{"compound": "BaSrPb₂Sb₂O", "space_group": "Imm2, no. 44", "method": "v2-sregTM", "electron effective mass m* [m_e]": 0.24}
{"compound": "NaPt₂Se₃", "space_group": "R3̄m, no. 166", "method": "AK13", "electron effective mass m* [m_e]": 0.50}